Computed values

C5 Si3 Zr2 (R3m, No. 160) by MACE-MPA-0 (machine-learned potential) (remark: without LO-TO splitting) -> highest optical phonon frequency at Γ 752 1/cm